Calculated properties

According to r2SCAN shifted to the HSE06 gap, Ag2 Cr3 S8 Ta1 in Pmna has a refractive index n (λ → ∞) of 3.28, a high-frequency dielectric constant of 10.8, an index of refraction at 589 nm of 3.43, a Δn (long-wavelength limit) of 0.069, a double refraction for 589 nm light of 0.085 and a photon energy at which the direct absorption coefficient reaches 1 μm⁻¹ of 1.08 eV.